Computed values

According to r²SCAN+rVV10, polar orthorhombic (Pca21) ZrO2 with Cr on 12.5% of the cation sites and compensating vacancies on 3.12% of the O sites (stress-free, one quasi-random Zr28Cr4O62 cell, uniform polarization reversal with oxygen crossing the cation planes, through Pbcm) (remark: not checked against measurements; includes an atom's hop to another site) has a switching barrier of 149.1 meV per formula unit, an energy of the reversed state relative to the start, with the dopants left in place of 23.2 meV per formula unit and a spontaneous polarization (half the charge switched along c) of 75.0 μC/cm². According to rev-vdW-DF2, *CH2CH → *C2H2 + *H on C54-TiSi2(111) (Si-terminated) has a C-H distance in the transition state (breaking bond) of 1.52 Å, a magnitude of the transition state's imaginary frequency (rigid slab) of 705 cm-1, a net Bader charge on the adsorbate in the transition state of -1.87 e and a zero-point correction to the forward barrier of -0.14 eV. According to DFT (r2SCAN), an O atom (bonded to 2 In and 1 Ga; 3.66 Å from the defect) at an O vacancy holding one H (charge -1; as H on metal; the missing O was bonded to 2 In and 1 Ga; nearest metals In at 1.9 Å, Ga at 2.1 Å, In at 2.3 Å, Zn at 2.7 Å and Zn at 3.2 Å) in amorphous indium gallium zinc oxide with an atomic ratio of In:Ga:Zn = 2:1:1 (remark: not checked against measurements; a learned potential made the glass; it may ionize in a larger cell; metals trap two of the electrons, and in HSE06 such forms are almost never as stable as charge +1; without the cell's charged background, about 0.2 eV higher per unit of positive charge; with the core hole its sign may differ) has an initial-state O 1s binding-energy shift (relative to its element's mean in the defect-free film) of 0.04 eV and an initial-state O 1s binding-energy shift (relative to the same atom without the defect) of -0.12 eV. According to HSE06-D3(BJ)//r²SCAN+rVV10, the etch step *NH + HBr(g) → Br (on 1 Ga) + *NH-H (HBr splitting its H-Br bond; once the site has reacted with 1 HBr) on GaN(10-10) (clean surface) (periodic slab with a lateral area of 0.99 nm²) (remark: not checked against measurements) has an adsorption energy before reaction (negative if bound) of -0.59 eV and a reaction energy (from the separated reactants to the product) of -1.86 eV. According to rev-vdW-DF2, cyclo[CH2CH2CH2CH2CHCH] adsorbed on Ru(10-15) has a shortest bond from adsorbate C to surface Ru of 2.15 Å, a longest C-C bond length within the adsorbate of 1.53 Å and a C-H bond length within the adsorbate of 1.14 Å. At the DFT (r2SCAN) level, the Sn_Si–C_i center in elemental silicon-I (charge state +1, Cs symmetry) shows a mean distance from C to 3 Si neighbours (for the defect's C, 64-site cell, one k-point) of 1.805 Å and a net spin moment of 1 μB. At the rev-vdW-DF2 level, the band of the bend of OH bonded to Hf and Si (mixed with the Si-O stretch of O bonded to Hf and Si; 2 modes per cell) at the reacting site after the step O-HfCl3* + NH3 → O-HfCl2(NH2)* + HCl (earlier: HfCl4 binds at O-H and loses Cl as HCl) on α-cristobalite SiO2(101) with 4.9 single silanols per nm² (1.6 nm² cell) (remark: such values missed their lab check in r2SCAN+rVV10; the product may have lower forms) shows a harmonic wavenumber (intensity-weighted mean) of 1013 cm-1. At the DFT (r2SCAN) level, a Ga atom (with a share of the trapped electrons; neighbours O at 1.90, 1.95 and 1.95 Å; nearest metal In at 2.92 Å; 1.5 Å from the defect) at an O vacancy (charge 0; the missing O was bonded to 1 In, 1 Ga and 2 Zn; nearest metals Ga at 1.5 Å, In at 1.9 Å, Zn at 2.2 Å, Zn at 2.5 Å and In at 3.5 Å) in InGaZnO4 quenched into the amorphous state at 270 K ps⁻¹ (remark: such values missed their lab check; a learned potential made the glass) shows a quadrupole coupling C_Q of ⁷¹Ga of 12.7 MHz and a field-gradient asymmetry η of 0.53. At the transition-state theory on r²SCAN+rVV10 level, a single copper adatom on one pseudomorphic layer of Cu on Mo(110) (remark: not checked against measurements; it's partly embedded in the top layer; the added element's arrangement is assumed; the prefactor is assumed, and may be tenfold off; only a scale, as the barrier is under 3 kT) shows a rate per path of exchange with a surface atom (250 °C) of 3.5e+11 s⁻¹ and a rate per path of exchange with a surface atom (400 °C) of 6.3e+11 s⁻¹. At the rev-vdW-DF2 level, F in place of one Ir atom 2.2 Å below the Ir(111) surface (remark: this method missed its lab check on pure metals) shows a substitution energy (F taken from gaseous HF minus ½ H2, Ir returned to solid Ir) of 4.13 eV and a segregation energy (from the like site 4.4 Å deep, negative if this site is favored) of -0.43 eV. At the DD-RSH-CAM level, Fe on B's site in zinc-blende BP [F-43m] (remark: this method missed its lab check on levels) shows a zero phonon line (electron capture at charge +1) of 1.26 eV, a relaxation energy (electron capture at charge +1) of 0.06 eV, an emission peak if radiative (electron capture at charge +1) of 1.20 eV and an emission width at 300 K (electron capture at charge +1) of 0.13 eV. At the HSE06 on r²SCAN geometries level, 3.0×10²¹ cm⁻³ In-doped SiC (polytype 4H, P63mc, Si-site dopant fraction 6.25%) (charge-neutral periodic doping, hexagonal site bonded to 4 carbon atoms, cell fixed to the undoped r2SCAN lattice, dopant site symmetry 3m, no spin-orbit interaction) (remark: not checked against measurements; another form is close in energy, and other methods may prefer it; its carriers are neither clearly free nor bound) shows a shift of the conduction band edge on doping (aligned at the host's cores) of 0.204 eV, a spectral weight kept by the conduction band edge of 92 %, a share of the conduction band edge on In of 4.4 % and a spin splitting of the conduction band edge (minority minus majority) of 0.031 eV. At the transition-state theory on optB88-vdW//r²SCAN+rVV10 level, the reaction aniline → aniline* (which only swaps a proton with the surface) on amorphous HfO2 with 6.7 OH per nm² (1.19 nm² cell, gas at 10 Pa) (remark: r2SCAN+rVV10 missed its lab check on sticking probabilities; one patch of a glass that a learned potential made; the saddle may be that of another motion; the step only swaps a proton, and leaves the molecule whole; with estimated vibrations) shows a Arrhenius activation energy of the reaction from the adsorbed state (250 °C) of 1.13 eV, a log10 of the rate constant of the reaction from the adsorbed state in s⁻¹ (250 °C) of 2.2 and a log10 of the forward rate per site in s⁻¹, ignoring the reverse reaction (250 °C) of 0.8. According to hybrid DFT (HSE06), a vacancy of O next to interstitial H in hexagonal La2O3 [P-3m1] (charge -2, spin 3/2, on the O site with 4 La at a mean 2.39 Å, about C3v symmetry, nucleus: La with 1 H at 2.33 Å and 6 O at 2.37 to 2.90 Å, 3.78 Å from the atom with the most spin, mean of 3 alike) (remark: the ground state is unsure) has a net spin on the atom (in its Voronoi cell) of 0.316 electrons, a net s spin on the atom (in its PAW sphere) of 0.006 electrons, a net p spin on the atom (in its PAW sphere) of 0.017 electrons, a net d spin on the atom (in its PAW sphere) of 0.123 electrons and a net f spin on the atom (in its PAW sphere) of 0.023 electrons. At the r²SCAN+rVV10 level, a surface Cu atom (bonded to H and 9 Cu, and to Ge of the adsorbate; 0.1 Å above the adsorbate-free surface's top heavy atom; one of 2 alike) beside reacted Ge2H6 (split into Ge2H5 (on Cu) and H (on Cu)) on bare Cu(111) surface (adsorbed at a surface density of 1.14 × 10¹⁴ per cm²) (remark: other products may be lower) shows a bond length Cu-H of 1.75 Å, a shortest bond length Cu-Cu of 2.48 Å, a longest bond length Cu-Cu of 2.66 Å and a bond length Cu-Ge (to the adsorbate) of 2.46 Å. According to DFT-PBEsol, Rh self-adatom on fcc Rh(100) (unreconstructed) (remark: not checked against measurements) has a formation energy (against the bulk) of 0.92 eV.